Computed values

B20 PdAl, iridium atom occupying an aluminum lattice site, 1 in 16 by r²SCAN-L => density of electronic states g(E) within roughly 0.4 eV on either side of the Fermi level 0.377 states/eV per atom
CrCo5Ga4 (space group No. 123) by DFT-PBEsol => calculated Eg 0.00 eV
CoNiB(010) surface (space group No. 43), 9.2 Å film by DFT-PBEsol => E_surf 2.66 J m-2
Hf5Ga (space group Cmmm), Pb substituting for Ga, 1 in 6 by DFT-r2SCAN => density of electronic states g(E) within roughly 0.4 eV on either side of the Fermi level 0.952 states/eV per atom
Rh5Co(10-10) surface (space group No. 164), 6.9 Å film by r²SCAN+rVV10 (remark: doubtful) => density of electronic states g(E) within roughly 0.2 eV on either side of the Fermi level 1.349 states/eV per atom, spin polarisation near the Fermi level -8.42 %, max. atomic spin moment ms 2.201 μ_B
GeSi11 (space group No. 42) by DFT-r2SCAN => unit cell dimension a 3.858 Å, cell parameter along the b axis 9.422 Å, c-axis lattice parameter 28.37 Å
Nb8Ir(010) surface (space group No. 69), 9.7 Å film by DFT-PBEsol => density of electronic states g(E) within roughly 0.2 eV on either side of the Fermi level 1.031 states/eV per atom
HoNiBi(110) surface (space group No. 216), 4.5 Å film by PBEsol+U => net magnetization 1.35 μ_B/atom
Zr2InAl (space group I-4m2), (100) surface, 4.1 Å film by DFT (LDA) (remark: doubtful: it includes the strain energy of another functional's geometry) => E_surf 1.73 J m-2
Y2Ni4GeSb3 (space group No. 21) by DFT-HSE06 => density of electronic states g(E) within roughly 0.4 eV on either side of the Fermi level 0.347 states/eV per atom
Mg2Pd4In3 (space group No. 164), nickel atom occupying a palladium lattice site (14-fold site), 1 in 16 by DFT-HSE06 => density of electronic states g(E) within roughly 0.4 eV on either side of the Fermi level 0.292 states/eV per atom
Ba2PbBr3I3 (space group P-62m) by DFT (LDA) (remark: doubtful: it includes the strain energy of another functional's geometry) => ΔEf -1.96 eV per atom
Pt3PdCoNiSi6 (space group No. 6) by PET-OMat-S (machine-learned potential) => B0 173 GPa
Ca3AuIn3Ge2 (space group No. 189) by DFT-r2SCAN => ΔEf -0.69 eV per atom
RhCu2Al4 (space group No. 65), neutral missing aluminum atom (12-fold site), 42-atom cell by DFT-HSE06 => density of electronic states g(E) within roughly 0.4 eV on either side of the Fermi level 0.214 states/eV per atom
K3NaFe2O8 (space group P-3m1) by r²SCAN+rVV10 => max. atomic spin moment ms 1.337 μ_B
Cs2TiBr5I (space group No. 107) by DFT-PBEsol => lowest ω_opt(Γ) (< 0 if imaginary) 29.64 cm-1
AuAg2S2 (space group I4/mmm), (101) surface, 10.8 Å film by MACE-MPA-0 (machine-learned potential) => E_surf 0.23 J m-2
Fe7Co (space group No. 69) by EAM (force field) => G_Hill 27.58 GPa, modulus of elasticity (Hill average) 76.52 GPa, polycrystalline Poisson's ratio ν (Hill average) 0.387, polycrystalline P-wave velocity 4.336 km s⁻¹, transverse elastic wave velocity in the polycrystal 1.860 km s⁻¹, Debye temperature derived from elastic moduli 275.6 K
Rb2CoSe2 (space group Ibam) by r²SCAN+rVV10 (remark: not the ground state) => calculated widest DOS gap near the Fermi level EF 0.900 eV, calculated HOMO-LUMO energy gap ΔEHL 0.900 eV
Ba4Cu3O6Se (space group No. 229), neutral missing oxygen atom, 28-atom cell by DFT (LDA) => density of electronic states g(E) within roughly 0.4 eV on either side of the Fermi level 0.210 states/eV per atom
Ga4P2AsSb (space group Pm), neutral Ga-on-As antisite, 32-atom cell, from the pure elements by DFT (LDA) (remark: doubtful: it includes the strain energy of another functional's geometry) => defect formation energy 1.39 eV
Pt2NiAl3 (space group R3m), neutral Pt vacancy (next to 5 Al and 3 Ni), 24-atom cell by DFT-r2SCAN => density of electronic states g(E) within roughly 0.4 eV on either side of the Fermi level 0.519 states/eV per atom
Hf2Au2In (space group No. 136), tin atom occupying an indium lattice site, 1 in 8 by DFT-r2SCAN => density of electronic states g(E) within roughly 0.4 eV on either side of the Fermi level 0.527 states/eV per atom